First-principles data

The reaction O-InMe2* + NH2 → O-InMe(CH2)* + NH3 (hydrogen abstraction by a radical; following O-H* + InMe3 → O-InMe2* + CH4; the grafted In is bonded to one O and one OH of the surface) on hydroxylated α-cristobalite SiO2(101) (single silanols, 4.9 OH/nm²) (1.63 nm² cell) was studied in r2SCAN+rVV10 (remark: not checked against measurements), where its reaction energy (from the separated reactants to the separated products) equals -0.24 eV, its reaction energy (from the separated reactants to the adsorbed products, before desorption) equals -0.47 eV and its desorption energy of the gaseous product equals 0.23 eV.

Within ωB97M-V//ωB97X-D3(BJ), gaseous NiCl2(thf) (name: dichloro(tetrahydrofuran)nickel) (remark: not checked against measurements; DFT may falsely share the charge between the ion's pieces) is found to have an adiabatic ionization energy (the cation is in loosely held pieces) of 8.56 eV.